We ran DFT-HSE06 on PdNiO2 (R-3m) ((0001) in-plane biaxial strain of +0.5%) and found that its lowest ω_opt(Γ) (< 0 if imaginary) is -355.9 cm-1.